Crystal & Symmetry & Case & Method & Remark & Result \\
\hline
Ca1 O11 P2 Ta2 & C2/c & mobile electrons & HSE06 with spin–orbit coupling & - & Seebeck coefficient at 300 K (doping 1e+18 per cm³) -671 μV/K; Seebeck coefficient at 300 K (doping 1e+19 per cm³) -473 μV/K; Seebeck coefficient at 300 K (doping 1e+20 per cm³) -277 μV/K; Seebeck coefficient at 300 K (doping 1e+21 per cm³) -93 μV/K \\
Ba1 Ca1 O6 Sr1 W1 & P-1 & hole transport & r2SCAN with spin–orbit coupling & The holes are so heavy that they may hop rather than move in bands, which the calculation assumes & Seebeck coefficient at 300 K (doping 1e+18 per cm³) 810 μV/K; Seebeck coefficient at 300 K (doping 1e+19 per cm³) 612 μV/K; Seebeck coefficient at 300 K (doping 1e+20 per cm³) 413 μV/K; Seebeck coefficient at 300 K (doping 1e+21 per cm³) 216 μV/K \\
Y2AgP2O & C2/m & electrons & r2SCAN with spin–orbit coupling & The undoped crystal's own electrons and holes change the coefficient by 10 μV/K or more up to 10¹⁹ per cm³ at 300 K, up to 10²⁰ at 600 K and up to 10²⁰ at 900 K, and the second set's often at heavier doping and lower temperature too. Those values hang on the gap, and on giving electrons and holes the same relaxation time. r2SCAN usually makes a gap too narrow. HSE06 gives these bands a gap of 0.35 eV & Seebeck coefficient at 300 K (doping 1e+18 per cm³) -94 μV/K; Seebeck coefficient at 300 K (doping 1e+19 per cm³) -227 μV/K; Seebeck coefficient at 300 K (doping 1e+20 per cm³) -92 μV/K; Seebeck coefficient at 300 K (doping 1e+21 per cm³) -18 μV/K \\
Sr(BrO3)2·H2O & C2/c & electrons & r2SCAN with spin–orbit coupling & - & Seebeck coefficient at 300 K (doping 1e+18 per cm³) -638 μV/K; Seebeck coefficient at 300 K (doping 1e+19 per cm³) -440 μV/K; Seebeck coefficient at 300 K (doping 1e+20 per cm³) -245 μV/K; Seebeck coefficient at 300 K (doping 1e+21 per cm³) -74 μV/K \\
PrAlH6 & R-3m & holes & r2SCAN with spin–orbit coupling & - & Seebeck coefficient at 300 K (doping 1e+18 per cm³) 590 μV/K; Seebeck coefficient at 300 K (doping 1e+19 per cm³) 392 μV/K; Seebeck coefficient at 300 K (doping 1e+20 per cm³) 202 μV/K; Seebeck coefficient at 300 K (doping 1e+21 per cm³) 69 μV/K \\
CaGeO3 (calcium metagermanate) & C2/c & hole transport & HSE06 with spin–orbit coupling & - & Seebeck coefficient at 300 K (doping 1e+18 per cm³) 663 μV/K; Seebeck coefficient at 300 K (doping 1e+19 per cm³) 466 μV/K; Seebeck coefficient at 300 K (doping 1e+20 per cm³) 274 μV/K; Seebeck coefficient at 300 K (doping 1e+21 per cm³) 117 μV/K \\
weberite-type Na2Te2O7 & - & hole transport & r2SCAN with spin–orbit coupling & The holes are so heavy that they may hop rather than move in bands, which the calculation assumes & Seebeck coefficient at 300 K (doping 1e+18 per cm³) 752 μV/K; Seebeck coefficient at 300 K (doping 1e+19 per cm³) 554 μV/K; Seebeck coefficient at 300 K (doping 1e+20 per cm³) 355 μV/K; Seebeck coefficient at 300 K (doping 1e+21 per cm³) 153 μV/K \\
Bi1 Cl4 Ga1 & C2/c & mobile electrons & HSE06 with spin–orbit coupling & - & Seebeck coefficient at 300 K (doping 1e+18 per cm³) -582 μV/K; Seebeck coefficient at 300 K (doping 1e+19 per cm³) -384 μV/K; Seebeck coefficient at 300 K (doping 1e+20 per cm³) -192 μV/K; Seebeck coefficient at 300 K (doping 1e+21 per cm³) -42 μV/K \\
beta-yttrium disilicate & C2/m & hole transport & r2SCAN with spin–orbit coupling & - & Seebeck coefficient at 300 K (doping 1e+18 per cm³) 688 μV/K; Seebeck coefficient at 300 K (doping 1e+19 per cm³) 490 μV/K; Seebeck coefficient at 300 K (doping 1e+20 per cm³) 297 μV/K; Seebeck coefficient at 300 K (doping 1e+21 per cm³) 132 μV/K \\
As1 S2 Sb2 & C2/m & hole transport & HSE06 with spin–orbit coupling & - & Seebeck coefficient at 300 K (doping 1e+18 per cm³) 346 μV/K; Seebeck coefficient at 300 K (doping 1e+19 per cm³) 162 μV/K; Seebeck coefficient at 300 K (doping 1e+20 per cm³) 51 μV/K \\
N6 Sc1 W2 Y1 & C2/c & mobile electrons & r2SCAN with spin–orbit coupling & - & Seebeck coefficient at 300 K (doping 1e+18 per cm³) -588 μV/K; Seebeck coefficient at 300 K (doping 1e+19 per cm³) -390 μV/K; Seebeck coefficient at 300 K (doping 1e+20 per cm³) -198 μV/K; Seebeck coefficient at 300 K (doping 1e+21 per cm³) -56 μV/K \\
RbAuF4 (rubidium tetrafluoroaurate) & I4/mcm & mobile electrons & r2SCAN with spin–orbit coupling & The electrons are so heavy that they may hop rather than move in bands, which the calculation assumes & Seebeck coefficient at 300 K (doping 1e+18 per cm³) -727 μV/K; Seebeck coefficient at 300 K (doping 1e+19 per cm³) -529 μV/K; Seebeck coefficient at 300 K (doping 1e+20 per cm³) -331 μV/K; Seebeck coefficient at 300 K (doping 1e+21 per cm³) -138 μV/K \\
Rh6Sn5B2 & P-62m & holes & r2SCAN with spin–orbit coupling & The undoped crystal's own electrons and holes change the coefficient by 10 μV/K or more up to 10²¹ per cm³ at 300 K, up to 10²¹ at 600 K and up to 10²¹ at 900 K, and the second set's often at heavier doping and lower temperature too. Those values hang on the overlap, and on giving electrons and holes the same relaxation time. r2SCAN can close a real gap. HSE06 gives these bands no gap & Seebeck coefficient at 300 K (doping 1e+18 per cm³) 3 μV/K; Seebeck coefficient at 300 K (doping 1e+19 per cm³) 3 μV/K; Seebeck coefficient at 300 K (doping 1e+20 per cm³) 4 μV/K; Seebeck coefficient at 300 K (doping 1e+21 per cm³) 7 μV/K \\
ordered Ga0.5Al0.5O & R-3m & hole transport & r2SCAN with spin–orbit coupling & The undoped crystal's own electrons and holes change the coefficient by 10 μV/K or more up to 10¹⁹ per cm³ at 300 K, up to 10²⁰ at 600 K and up to 10²⁰ at 900 K, and the second set's often at heavier doping and lower temperature too. Those values hang on the overlap, and on giving electrons and holes the same relaxation time. r2SCAN can close a real gap. HSE06 gives these bands a gap of 0.08 eV & Seebeck coefficient at 300 K (doping 1e+18 per cm³) 73 μV/K; Seebeck coefficient at 300 K (doping 1e+19 per cm³) 77 μV/K; Seebeck coefficient at 300 K (doping 1e+20 per cm³) 34 μV/K \\
MgC2 & P42/mnm & electrons & HSE06 with spin–orbit coupling & - & Seebeck coefficient at 300 K (doping 1e+18 per cm³) -402 μV/K; Seebeck coefficient at 300 K (doping 1e+19 per cm³) -212 μV/K; Seebeck coefficient at 300 K (doping 1e+20 per cm³) -67 μV/K \\
Bi3 O7 Ta1 & C2221 & mobile electrons & r2SCAN with spin–orbit coupling & - & Seebeck coefficient at 300 K (doping 1e+18 per cm³) -630 μV/K; Seebeck coefficient at 300 K (doping 1e+19 per cm³) -433 μV/K; Seebeck coefficient at 300 K (doping 1e+20 per cm³) -245 μV/K; Seebeck coefficient at 300 K (doping 1e+21 per cm³) -86 μV/K \\
TiSe3 (titanium triselenide) & P21/m & mobile electrons & r2SCAN with spin–orbit coupling & The undoped crystal's own electrons and holes change the coefficient by 10 μV/K or more up to 10¹⁹ per cm³ at 300 K, up to 10²⁰ at 600 K and up to 10²⁰ at 900 K, and the second set's often at heavier doping and lower temperature too. Those values hang on the gap, and on giving electrons and holes the same relaxation time. r2SCAN usually makes a gap too narrow. HSE06 gives these bands a gap of 0.46 eV & Seebeck coefficient at 300 K (doping 1e+18 per cm³) -183 μV/K; Seebeck coefficient at 300 K (doping 1e+19 per cm³) -348 μV/K; Seebeck coefficient at 300 K (doping 1e+20 per cm³) -222 μV/K; Seebeck coefficient at 300 K (doping 1e+21 per cm³) -67 μV/K \\
CuP2 (copper diphosphide) & P21/c & mobile electrons & r2SCAN with spin–orbit coupling & The undoped crystal's own electrons and holes change the coefficient by 10 μV/K or more up to 10¹⁸ per cm³ at 900 K, and the second set's often at heavier doping and lower temperature too. Those values hang on the gap, and on giving electrons and holes the same relaxation time. r2SCAN usually makes a gap too narrow. HSE06 gives these bands a gap of 1.52 eV & Seebeck coefficient at 300 K (doping 1e+18 per cm³) -545 μV/K; Seebeck coefficient at 300 K (doping 1e+19 per cm³) -347 μV/K; Seebeck coefficient at 300 K (doping 1e+20 per cm³) -158 μV/K; Seebeck coefficient at 300 K (doping 1e+21 per cm³) -53 μV/K \\
ordered Mg0.5Zn0.5S & R3m & hole transport & HSE06 with spin–orbit coupling & - & Seebeck coefficient at 300 K (doping 1e+18 per cm³) 591 μV/K; Seebeck coefficient at 300 K (doping 1e+19 per cm³) 396 μV/K; Seebeck coefficient at 300 K (doping 1e+20 per cm³) 216 μV/K; Seebeck coefficient at 300 K (doping 1e+21 per cm³) 87 μV/K \\
Dy2O2(SO4) (dysprosium oxysulfate) & C2/c & mobile electrons & HSE06 & - & Seebeck coefficient at 300 K (doping 1e+18 per cm³) -509 μV/K; Seebeck coefficient at 300 K (doping 1e+19 per cm³) -313 μV/K; Seebeck coefficient at 300 K (doping 1e+20 per cm³) -137 μV/K; Seebeck coefficient at 300 K (doping 1e+21 per cm³) -36 μV/K \\
Zr2Ru3Sb2 & R3m & holes & HSE06 with spin–orbit coupling & - & Seebeck coefficient at 300 K (doping 1e+18 per cm³) 445 μV/K; Seebeck coefficient at 300 K (doping 1e+19 per cm³) 254 μV/K; Seebeck coefficient at 300 K (doping 1e+20 per cm³) 109 μV/K; Seebeck coefficient at 300 K (doping 1e+21 per cm³) 32 μV/K \\
C16H22CdN4O8 & P-1 & electrons & r2SCAN with spin–orbit coupling & - & Seebeck coefficient at 300 K (doping 1e+18 per cm³) -642 μV/K; Seebeck coefficient at 300 K (doping 1e+19 per cm³) -444 μV/K; Seebeck coefficient at 300 K (doping 1e+20 per cm³) -248 μV/K; Seebeck coefficient at 300 K (doping 1e+21 per cm³) -58 μV/K \\
alpha-quartz-type boron phosphate & - & hole transport & r2SCAN with spin–orbit coupling & - & Seebeck coefficient at 300 K (doping 1e+18 per cm³) 760 μV/K; Seebeck coefficient at 300 K (doping 1e+19 per cm³) 562 μV/K; Seebeck coefficient at 300 K (doping 1e+20 per cm³) 366 μV/K; Seebeck coefficient at 300 K (doping 1e+21 per cm³) 184 μV/K \\
YInTeO6 & P-31c & holes & HSE06 with spin–orbit coupling & The holes are so heavy that they may hop rather than move in bands, which the calculation assumes & Seebeck coefficient at 300 K (doping 1e+18 per cm³) 808 μV/K; Seebeck coefficient at 300 K (doping 1e+19 per cm³) 610 μV/K; Seebeck coefficient at 300 K (doping 1e+20 per cm³) 412 μV/K; Seebeck coefficient at 300 K (doping 1e+21 per cm³) 217 μV/K \\